Relaxed structures from a DFT study of Ge on As's site at the As core of the perfect 60° dislocation in GaAs (F-43m)

They can include metastable forms and reference structures, such as a clean host or a free molecule. Learned potentials proposed many of the starting structures, and made any amorphous part.

The defect in the dipole's cell (As287Ga288Ge), relaxed in r2SCAN:
576
Lattice="18.9511 -19.7375 -0.8986 22.6495 19.7375 0.508 0 0 16.0337" pbc="T T T"
As 24.823 -0.431 -0.227
As 23.015 -3.705 0.011
Ga 18.334 -2.876 -0.006
Ga 25.322 -2.869 0.015
Ga 23.184 -6.17 0.141
As 16.095 -3.75 0.083
As 20.647 -16.861 0.211
Ga 23.037 -16.035 0.206
As 23.2 -13.563 0.237
As 25.61 -10.273 0.231
Ga 20.934 -9.454 0.222
As 20.876 -6.991 0.162
As 27.959 -6.918 0.206
Ga 16.269 -6.191 0.221
As 30.337 -3.433 0.19
Ga 16.124 -16.037 0.268
As 16.28 -13.583 0.328
Ga 25.571 -12.77 0.255
Ga 18.586 -12.743 0.266
As 18.628 -10.285 0.267
Ga 27.956 -9.44 0.271
Ga 30.3 -5.992 0.272
Ga 14.073 -9.48 0.385
As 14.013 -7.059 0.388
Ga 11.638 -3.008 0.411
As 11.124 -0.639 0.371
As 11.788 -10.291 0.513
Ga 32.875 -2.74 0.495
Ga 9.477 -6.368 0.622
As 7.162 -7.05 0.727
As 9.468 -3.989 0.75
As 40.426 -0.437 0.665
As 33.501 -0.318 0.74
Ga 35.912 0.443 0.695
As 36.461 2.866 0.84
Ga 5.17 -2.848 0.878
Ga 1.199 0.442 1.047
Ga 32.14 3.97 1.01
Ga 34.448 7.042 0.962
As 5.721 -0.448 1.072
Ga 8.139 0.387 1.061
Ge 8.827 2.746 1.143
As 29.904 3.111 1.147
As 32.133 6.358 1.063
Ga 27.562 7.076 1.243
Ga 29.815 10.282 1.166
Ga 11.271 3.399 1.264
As 11.321 5.986 1.25
Ga 13.634 6.923 1.326
As 13.658 9.448 1.275
As 27.522 9.496 1.26
Ga 15.998 10.272 1.349
Ga 25.331 13.59 1.342
Ga 25.446 3.744 1.416
As 18.402 6.152 1.409
As 25.313 6.188 1.356
Ga 20.707 6.981 1.405
As 20.667 9.443 1.377
Ga 22.971 10.281 1.352
As 23.027 12.738 1.382
As 16.064 12.762 1.355
Ga 18.423 13.557 1.398
As 25.505 16.04 1.422
As 14.438 -0.537 1.543
As 16.25 2.837 1.464
As 23.211 2.861 1.507
Ga 18.55 3.685 1.493
As 18.621 16.022 1.46
Ga 20.996 16.865 1.467
Ga 16.667 0.39 1.667
Ga 23.62 0.422 1.734
As 21.363 -0.438 1.751
As 28.274 -0.356 1.775
As 19.517 -3.714 2.021
Ga 21.794 -2.879 1.985
As 26.604 -3.655 2.063
Ga 14.927 -2.918 2.067
Ga 28.95 -2.77 2.122
Ga 30.269 0.903 2.068
Ga 19.538 -16.025 2.221
Ga 22.05 -12.738 2.239
As 22.098 -10.269 2.229
Ga 24.429 -9.452 2.224
As 17.422 -7.012 2.225
As 24.39 -6.974 2.161
Ga 19.701 -6.17 2.157
Ga 26.718 -6.136 2.186
As 17.2 -16.885 2.26
As 19.715 -13.565 2.263
Ga 15.185 -12.73 2.346
As 29.12 -10.318 2.294
Ga 17.488 -9.46 2.275
As 31.476 -6.885 2.308
As 15.203 -10.296 2.375
Ga 12.872 -6.262 2.408
As 12.745 -3.852 2.393
Ga 10.642 -9.522 2.54
Ga 33.853 -6.122 2.454
As 34.014 -3.637 2.507
As 10.616 -7.126 2.599
Ga 36.45 -2.863 2.57
As 36.968 -0.433 2.688
Ga 39.351 0.419 2.678
Ga 6.075 -6.205 2.755
Ga 8.463 -3.092 2.801
Ga 32.571 0.73 2.788
As 6.16 -3.777 2.857
Ga 35.464 3.788 2.863
As 35.543 6.21 2.945
As 2.272 -0.414 3.047
As 33.172 3.085 2.983
As 9.051 -0.735 3.083
Ga 4.654 0.444 3.066
As 5.205 2.867 3.116
Ga 7.68 3.613 3.1
Ga 30.998 7.116 3.09
As 30.966 9.516 3.148
Ga 28.763 3.905 3.169
As 7.758 6.116 3.176
As 28.719 6.312 3.23
Ga 10.137 6.885 3.221
As 12.671 2.712 3.299
As 24.112 9.457 3.349
Ga 12.485 10.319 3.257
Ga 26.393 10.307 3.28
As 26.426 12.742 3.33
Ga 13.141 0.254 3.427
As 26.599 2.915 3.426
Ga 14.979 3.632 3.428
As 14.874 6.121 3.352
As 21.881 6.16 3.414
Ga 17.198 6.964 3.398
Ga 24.16 7.007 3.364
As 17.178 9.443 3.362
Ga 19.505 10.263 3.381
As 19.571 12.729 3.399
Ga 21.899 13.565 3.395
Ga 24.434 16.893 3.44
As 19.765 2.859 3.523
Ga 22.039 3.704 3.495
As 22.098 16.023 3.462
As 17.896 -0.443 3.719
Ga 20.157 0.412 3.714
Ga 27.044 0.498 3.727
As 24.823 -0.431 3.781
As 23.014 -3.705 4.019
Ga 18.333 -2.876 4.002
Ga 25.322 -2.869 4.023
Ga 23.183 -6.17 4.148
As 16.095 -3.751 4.089
As 20.638 -16.86 4.223
Ga 23.022 -16.029 4.211
As 23.194 -13.559 4.247
As 25.607 -10.264 4.244
Ga 20.934 -9.454 4.23
As 20.876 -6.991 4.17
As 27.959 -6.918 4.215
Ga 16.269 -6.191 4.228
As 30.337 -3.434 4.198
Ga 16.123 -16.037 4.277
As 16.279 -13.583 4.336
Ga 25.56 -12.755 4.259
Ga 18.585 -12.743 4.273
As 18.628 -10.285 4.275
Ga 27.956 -9.44 4.277
Ga 30.3 -5.992 4.281
Ga 14.073 -9.48 4.393
As 14.013 -7.058 4.396
Ga 11.645 -3.018 4.42
As 11.134 -0.65 4.384
As 11.788 -10.291 4.521
Ga 32.875 -2.74 4.504
Ga 9.478 -6.374 4.632
As 7.163 -7.051 4.735
As 40.424 -0.437 4.674
As 33.501 -0.319 4.748
Ga 35.912 0.443 4.704
As 9.474 -3.996 4.76
As 36.46 2.866 4.848
Ga 5.175 -2.849 4.884
Ga 32.14 3.97 5.018
Ga 34.448 7.042 4.971
As 5.714 -0.436 5.076
Ga 8.148 0.34 5.063
Ga 1.197 0.442 5.055
As 32.133 6.358 5.071
As 8.816 2.756 5.152
As 29.903 3.111 5.156
Ga 29.815 10.281 5.174
Ga 11.349 3.438 5.266
As 11.313 5.998 5.254
Ga 13.644 6.917 5.332
Ga 27.563 7.076 5.252
As 13.655 9.443 5.283
As 27.523 9.496 5.268
Ga 25.332 13.592 5.349
Ga 25.447 3.744 5.424
As 18.403 6.152 5.416
As 25.313 6.189 5.364
Ga 20.708 6.982 5.413
As 20.668 9.444 5.386
Ga 15.998 10.269 5.357
Ga 22.972 10.282 5.361
As 23.028 12.739 5.39
As 16.062 12.759 5.363
Ga 18.422 13.556 5.406
As 25.506 16.043 5.43
As 16.255 2.835 5.473
As 23.211 2.861 5.515
Ga 18.554 3.686 5.503
As 18.62 16.02 5.468
Ga 20.995 16.864 5.475
As 14.444 -0.54 5.552
Ga 16.673 0.389 5.677
Ga 23.62 0.422 5.742
As 21.363 -0.438 5.759
As 28.274 -0.357 5.783
As 19.517 -3.714 6.029
Ga 21.794 -2.878 5.993
As 26.604 -3.655 6.072
Ga 14.931 -2.922 6.076
Ga 28.95 -2.771 6.13
Ga 30.269 0.903 6.075
Ga 19.533 -16.024 6.232
Ga 22.046 -12.736 6.248
As 22.096 -10.267 6.238
Ga 24.426 -9.447 6.235
As 17.422 -7.012 6.233
As 24.389 -6.971 6.171
Ga 19.701 -6.17 6.165
Ga 26.718 -6.136 6.195
As 17.196 -16.884 6.27
As 19.712 -13.564 6.273
As 29.118 -10.32 6.302
Ga 17.488 -9.459 6.283
As 31.475 -6.888 6.316
Ga 15.185 -12.73 6.354
As 15.203 -10.296 6.383
Ga 12.874 -6.265 6.418
As 12.749 -3.854 6.405
Ga 10.643 -9.524 6.549
Ga 33.852 -6.124 6.462
As 34.013 -3.638 6.515
As 10.618 -7.128 6.609
Ga 36.449 -2.864 6.579
As 36.968 -0.433 6.697
Ga 39.35 0.419 6.687
Ga 6.076 -6.204 6.763
Ga 8.465 -3.091 6.8
Ga 32.571 0.729 6.796
As 6.161 -3.774 6.865
Ga 35.463 3.787 6.871
As 33.172 3.085 6.991
As 35.543 6.209 6.953
As 9.05 -0.725 7.098
As 2.272 -0.414 7.054
Ga 4.654 0.439 7.078
As 5.205 2.866 7.115
Ga 7.661 3.617 7.147
Ga 30.998 7.116 7.099
Ga 28.763 3.905 7.177
As 7.76 6.113 7.171
As 28.719 6.312 7.238
Ga 10.14 6.884 7.238
As 30.967 9.516 7.156
As 12.668 2.706 7.316
Ga 12.486 10.316 7.266
Ga 26.394 10.308 7.288
As 26.427 12.743 7.338
Ga 13.148 0.241 7.435
As 26.599 2.915 7.434
Ga 14.986 3.634 7.432
As 14.876 6.121 7.362
As 21.882 6.16 7.422
Ga 17.202 6.964 7.407
Ga 24.16 7.008 7.372
As 17.178 9.443 7.37
As 24.113 9.457 7.358
Ga 19.506 10.263 7.389
As 19.571 12.729 7.408
Ga 21.9 13.565 7.403
Ga 24.435 16.892 7.448
As 19.767 2.859 7.532
Ga 22.041 3.704 7.504
As 22.098 16.023 7.47
As 17.899 -0.444 7.729
Ga 20.16 0.412 7.723
Ga 27.044 0.498 7.735
As 24.823 -0.431 7.789
As 23.014 -3.703 8.028
Ga 18.336 -2.877 8.011
Ga 25.322 -2.868 8.031
As 16.098 -3.752 8.099
As 20.644 -16.86 8.228
Ga 23.029 -16.028 8.224
As 25.608 -10.273 8.248
Ga 20.932 -9.452 8.239
As 20.876 -6.99 8.178
As 27.959 -6.92 8.223
Ga 16.271 -6.192 8.237
Ga 23.182 -6.166 8.157
As 30.336 -3.435 8.206
Ga 16.12 -16.037 8.286
As 16.278 -13.582 8.345
As 23.193 -13.559 8.254
Ga 25.56 -12.767 8.27
Ga 18.584 -12.741 8.283
As 18.626 -10.284 8.284
Ga 27.955 -9.443 8.288
Ga 30.3 -5.994 8.289
Ga 14.074 -9.481 8.402
As 14.015 -7.06 8.405
Ga 11.646 -3.017 8.428
As 11.138 -0.644 8.398
As 11.79 -10.293 8.53
Ga 32.875 -2.741 8.512
Ga 9.477 -6.369 8.637
As 7.163 -7.049 8.743
As 40.426 -0.437 8.682
Ga 35.911 0.443 8.712
As 9.472 -3.988 8.764
As 33.5 -0.319 8.757
Ga 5.174 -2.852 8.894
As 36.458 2.866 8.857
Ga 32.14 3.97 9.027
Ga 34.449 7.04 8.979
As 5.71 -0.437 9.089
Ga 8.139 0.332 9.083
Ga 1.199 0.442 9.065
As 32.133 6.358 9.08
As 8.823 2.744 9.156
As 29.903 3.112 9.164
Ga 29.816 10.282 9.182
Ga 11.358 3.446 9.285
As 11.314 6 9.268
Ga 13.648 6.918 9.344
Ga 27.563 7.077 9.26
As 13.656 9.443 9.292
As 27.523 9.496 9.276
Ga 25.448 3.744 9.433
As 18.404 6.152 9.425
As 25.314 6.189 9.372
Ga 20.709 6.982 9.422
As 20.668 9.444 9.394
Ga 15.999 10.269 9.366
Ga 22.972 10.282 9.369
As 23.028 12.739 9.398
As 16.062 12.759 9.372
Ga 18.422 13.556 9.414
Ga 25.332 13.591 9.358
As 25.506 16.043 9.439
As 16.253 2.835 9.481
As 23.213 2.861 9.524
Ga 18.554 3.686 9.51
As 18.621 16.02 9.476
Ga 20.996 16.864 9.484
As 14.447 -0.541 9.562
Ga 16.676 0.388 9.685
As 21.364 -0.438 9.768
As 28.274 -0.357 9.791
Ga 23.621 0.422 9.751
As 19.518 -3.714 10.039
Ga 21.795 -2.878 10.002
As 26.604 -3.655 10.08
Ga 14.932 -2.924 10.085
Ga 28.95 -2.771 10.139
Ga 30.27 0.903 10.081
Ga 19.535 -16.024 10.239
As 22.096 -10.267 10.246
Ga 24.426 -9.447 10.24
As 17.423 -7.012 10.243
As 24.389 -6.971 10.176
Ga 19.702 -6.17 10.174
Ga 26.718 -6.136 10.203
As 17.198 -16.884 10.276
As 19.713 -13.564 10.28
Ga 22.046 -12.736 10.26
As 29.118 -10.32 10.312
Ga 17.488 -9.459 10.293
As 31.475 -6.888 10.325
Ga 15.185 -12.73 10.363
As 15.203 -10.296 10.393
Ga 12.874 -6.264 10.426
As 12.749 -3.853 10.413
Ga 33.852 -6.124 10.471
As 34.014 -3.638 10.523
Ga 10.643 -9.525 10.555
As 10.618 -7.128 10.612
Ga 36.45 -2.864 10.587
As 36.968 -0.433 10.705
Ga 39.351 0.419 10.695
Ga 6.076 -6.205 10.772
Ga 8.463 -3.092 10.809
Ga 32.57 0.729 10.805
As 6.16 -3.775 10.875
Ga 35.463 3.788 10.881
As 33.171 3.085 11
As 35.543 6.209 10.963
As 9.042 -0.727 11.114
As 2.272 -0.414 11.064
Ga 4.654 0.439 11.095
As 5.206 2.866 11.127
Ga 30.999 7.116 11.107
Ga 7.662 3.615 11.155
Ga 28.763 3.905 11.186
As 7.76 6.112 11.181
As 28.719 6.312 11.247
As 30.967 9.516 11.164
As 12.669 2.706 11.33
Ga 10.141 6.884 11.256
Ga 12.486 10.316 11.277
Ga 26.394 10.307 11.297
As 26.427 12.743 11.346
Ga 13.149 0.239 11.445
As 26.599 2.915 11.443
Ga 14.987 3.634 11.442
As 14.876 6.122 11.373
As 21.882 6.16 11.431
Ga 17.202 6.964 11.416
Ga 24.16 7.008 11.38
As 17.178 9.443 11.379
As 24.113 9.457 11.366
Ga 19.506 10.263 11.398
As 19.571 12.729 11.416
Ga 21.9 13.565 11.412
As 19.768 2.859 11.539
Ga 22.041 3.704 11.512
As 22.098 16.023 11.479
Ga 24.435 16.892 11.458
As 17.899 -0.443 11.738
Ga 20.16 0.412 11.731
Ga 27.045 0.498 11.744
As 24.824 -0.431 11.798
As 23.015 -3.705 12.037
Ga 18.335 -2.877 12.02
Ga 25.322 -2.869 12.04
As 16.097 -3.752 12.109
As 20.642 -16.86 12.234
Ga 23.027 -16.031 12.241
Ga 20.934 -9.454 12.248
As 20.876 -6.991 12.187
As 27.959 -6.918 12.231
Ga 16.27 -6.192 12.246
Ga 23.183 -6.17 12.166
As 30.337 -3.434 12.214
Ga 16.123 -16.037 12.294
As 23.195 -13.559 12.262
Ga 25.56 -12.756 12.279
Ga 18.586 -12.743 12.293
As 18.628 -10.285 12.293
As 25.607 -10.264 12.252
Ga 27.956 -9.439 12.298
Ga 30.3 -5.992 12.298
As 16.28 -13.583 12.354
Ga 14.073 -9.48 12.411
As 14.014 -7.059 12.414
Ga 11.644 -3.016 12.438
As 11.137 -0.644 12.404
As 11.788 -10.29 12.538
Ga 32.875 -2.74 12.52
Ga 9.479 -6.375 12.642
As 40.426 -0.437 12.69
Ga 35.912 0.443 12.72
As 7.163 -7.051 12.751
As 9.474 -3.997 12.766
As 33.501 -0.319 12.765
Ga 5.174 -2.85 12.905
As 36.461 2.866 12.865
Ga 32.14 3.97 13.035
Ga 34.448 7.042 12.988
As 5.712 -0.437 13.101
Ga 8.146 0.337 13.106
Ga 1.199 0.442 13.075
As 32.133 6.358 13.089
As 8.816 2.752 13.161
As 29.903 3.111 13.173
Ga 29.815 10.281 13.19
Ga 11.353 3.439 13.302
As 11.313 5.998 13.282
Ga 27.563 7.076 13.268
As 13.656 9.443 13.302
As 27.523 9.496 13.285
Ga 25.447 3.743 13.441
As 18.404 6.153 13.434
As 25.314 6.188 13.381
Ga 13.645 6.918 13.355
Ga 20.708 6.982 13.43
As 20.668 9.444 13.403
Ga 15.998 10.269 13.375
Ga 22.972 10.282 13.378
As 23.028 12.739 13.407
As 16.063 12.759 13.38
Ga 18.422 13.556 13.423
Ga 25.332 13.592 13.367
As 25.506 16.043 13.448
As 16.257 2.837 13.488
As 23.211 2.861 13.532
Ga 18.555 3.687 13.517
As 18.621 16.021 13.485
Ga 20.996 16.864 13.492
As 14.444 -0.539 13.573
Ga 16.674 0.39 13.693
As 21.363 -0.438 13.777
As 28.274 -0.356 13.8
Ga 23.621 0.422 13.76
As 19.518 -3.714 14.047
Ga 21.795 -2.879 14.01
As 26.604 -3.655 14.088
Ga 14.929 -2.921 14.093
Ga 28.95 -2.77 14.147
Ga 30.27 0.904 14.093
Ga 19.539 -16.025 14.249
As 24.39 -6.973 14.186
Ga 19.702 -6.17 14.183
Ga 26.718 -6.136 14.212
As 17.2 -16.884 14.286
As 19.716 -13.565 14.289
Ga 22.05 -12.738 14.269
As 22.098 -10.269 14.255
As 29.12 -10.316 14.319
Ga 17.488 -9.46 14.301
Ga 24.429 -9.452 14.251
As 17.423 -7.012 14.252
As 31.476 -6.885 14.333
Ga 15.185 -12.73 14.371
As 15.203 -10.296 14.4
Ga 12.872 -6.262 14.435
As 12.746 -3.851 14.423
Ga 33.853 -6.122 14.48
As 34.014 -3.637 14.532
Ga 10.642 -9.521 14.565
As 10.615 -7.124 14.624
Ga 36.45 -2.863 14.595
As 36.969 -0.433 14.714
Ga 39.352 0.42 14.703
Ga 6.073 -6.207 14.779
Ga 8.464 -3.105 14.81
Ga 32.571 0.73 14.813
As 6.159 -3.78 14.884
Ga 35.464 3.788 14.888
As 33.172 3.085 15.008
As 35.543 6.21 14.971
As 9.021 -0.751 15.129
As 2.274 -0.413 15.072
Ga 4.658 0.446 15.108
As 5.216 2.867 15.128
Ga 30.998 7.117 15.116
Ga 7.693 3.616 15.201
Ga 28.763 3.905 15.195
As 7.759 6.121 15.176
As 30.966 9.517 15.173
As 12.673 2.718 15.35
As 28.719 6.312 15.255
Ga 10.139 6.886 15.272
Ga 12.485 10.32 15.285
Ga 26.393 10.306 15.305
Ga 13.135 0.254 15.445
Ga 14.982 3.634 15.445
As 14.876 6.123 15.383
As 21.881 6.16 15.44
Ga 17.199 6.965 15.424
Ga 24.159 7.007 15.389
As 17.178 9.444 15.388
As 24.111 9.456 15.375
Ga 19.505 10.263 15.406
As 19.571 12.73 15.425
As 26.425 12.74 15.355
Ga 21.9 13.566 15.421
As 19.765 2.859 15.549
As 26.599 2.915 15.452
Ga 22.039 3.703 15.521
As 22.099 16.024 15.487
Ga 24.435 16.894 15.467
As 17.896 -0.443 15.746
Ga 20.157 0.412 15.74
Ga 27.044 0.498 15.752
